| Crystal | Symmetry | System | lab value | Method | Remark | Result |
|---|---|---|---|---|---|---|
| SmZnSi | P4/nmm | -4.5% uniaxial strain along [100], other dimensions held | - | DFT (PBE) | - | total magnetic moment per atom 2.0 μB per atom |
| In3AuSn | Cm | - | - | DFT-LDA | - | V/N 24 Å^3/atom |
| Co13 Fe4 Nd1 Sm1 | R3m | - | - | DFT (PBE) | - | cell parameter a 8.387 Å; c-axis lattice parameter 12.27 Å |
| rutile NbO2 | P42/mnm | - | formation enthalpy -797 kJ/mol (rutile type) | MACE-MPA-0 (machine-learned potential) | - | E_f -2.6 eV atom⁻¹ |
| MgBi2TiO6 | R-3 | - | - | MACE-MPA-0 (machine-learned potential) | - | single-crystal elastic constant C44 53.86 GPa; polycrystalline Poisson's ratio ν (Hill average) 0.244; longitudinal sound speed in the polycrystalline material 4.881 km s⁻¹; transverse acoustic velocity vT in polycrystalline form 2.840 km s⁻¹; elastic-constant Debye temperature TD 401.1 K |
| Bi1 Ga1 Te2 Zr2 | P-4m2 | - | - | DFT (PBE) | doubtful | mean density of states in a window of roughly ±0.2 eV centred on EF 0.215 states/eV per atom |
| O6 Pb1 Sr1 Ti2 | P4/mmm | biaxial ε∥ = +2.25%, (001) plane | Pb0.5Sr0.5TiO3 (alloy): optical gap 3.55 eV (film) | HSE06 hybrid DFT | - | computed VBM–CBM gap 3.2 eV |
| Au1 Br1 | P42/ncm | -4.5% [100] uniaxial strain | - | GW (G₀W₀@PBE) | - | computed VBM–CBM gap 2.5 eV |
| K2BaSi4 | Ima2 | -0.75% biaxial strain in the (001) plane | - | DFT (PBE) | - | longest center-to-vertex distance in the Si coordination polyhedron 2.468 Å; out-of-plane strain ε⊥ for the (001) orientation 0.704 % |
| Li2TiTeO6 | R3 | on the lattice of Li2ZrTeO6 | - | r2SCAN meta-GGA | - | average nearest-neighbour interatomic distance 1.950 Å; ⟨dNN⟩ (Ti site, 6-fold coordination) 2.011 Å |
| ordered Cd0.5Zn0.5Te | P3m1 | -1.5% [11-20] uniaxial strain | - | DFT (PBEsol) | - | cell parameter a 4.414 Å; c-axis lattice parameter 7.323 Å; calculated density 5.882 g/cc; average nearest-neighbour interatomic distance 2.668 Å; minimum first-shell distance around Te 2.626 Å; longest center-to-vertex distance in the Te coordination polyhedron 2.788 Å |
| N6 Nb5 Ta1 | Cm | - | - | r2SCAN meta-GGA | doubtful | harmonic mean of the directional hole effective masses 0.853 m₀ |
| CdZnSSe | P3m1 | +3.6% uniaxial strain along [0001] | - | LAK | - | harmonic mean of the directional hole effective masses 0.424 m₀ |
| ordered CuIn0.5Ga0.5O2 | C2/m | under 5 GPa pressure | - | DFT (PBEsol) | - | computed minimum vertical band gap 0.835 eV |
| Pb1 S1 | - | freestanding sheet | - | PET-OMat-S (machine-learned potential) | without LO-TO splitting | maximum zone-center phonon frequency (no LO-TO splitting) 263 cm⁻¹ |
| Co4 Fe7 Ni3 | P4mm | +0.75% shear, axes [110] and [001] | - | DFT (PBEsol) | - | total magnetic moment per atom 2.0 μB per atom |